Formula; System; Theory; Remark; Result
β-ZrF4(100) with one added ZrF4 unit; "ligand transfer F* + AlCl(CH3)2 → Cl* + AlF(CH3)2, which hands Cl to the added Zr atom (originally bonded to 6 F; already with 1 Cl in place of as many F), 1.54 nm² cell"; transition-state theory on ωB97M-V//r2SCAN+rVV10; "r2SCAN+rVV10 missed its lab check on barriers; a lower path may exist; the products lie above the transition state"; "log10 of the pseudo-first-order rate constant in s⁻¹ per free site, from the gas at 1 Torr and 350 °C 4.1; log10 of the surface reaction rate constant in s⁻¹ at 150 °C, from the adsorbed state 1.8; log10 of the surface reaction rate constant in s⁻¹ at 250 °C, from the adsorbed state 3.9; log10 of the surface reaction rate constant in s⁻¹ at 350 °C, from the adsorbed state 5.3"
Cr at the (21-31) twin boundary in hcp Ru; one solute atom per 0.93 nm²; r²SCAN; "only its sign was checked against measurements; the host has moments that may be an artifact"; "effect of solute on work of separation, per solute atom, Rice-Wang (positive = cohesion-enhancing, negative = embrittling), ground-state solute site on either fracture surface -0.45 eV; change in work of separation per unit area (solute at its most stable site on either fracture surface) -0.08 J m⁻²"